Computed values

At the r2SCAN+rVV10 level, the band of the antisymmetric Si-O stretch of O bonded to Mg and two Si (mixed with the bend of OH bonded to Si; 2 modes per cell) at the reacting site before the step Mg-O-H* + Hf(NMe2)4 → Mg-O-Hf(NMe2)3* + HNMe2 (earlier: MgCp2 binds at O-H and loses Cp as CpH, then H2O replaces the grafted group's Cp with OH, releasing CpH) on (101) surface of α-cristobalite SiO2 with 4.9 Q³ silanols/nm² (simulation cell of 1.6 nm²) (remark: such values missed their lab check in r2SCAN+rVV10; other bonds also changed, which the equation doesn't show) shows a harmonic wavenumber of the lowest mode in the band of 977 cm⁻¹, a harmonic wavenumber of the highest mode in the band of 987 cm⁻¹, an ω_harm for an E-field along the surface normal of 986 cm⁻¹ and an IR frequency in the harmonic approximation, with the E-field along the surface of 979 cm⁻¹.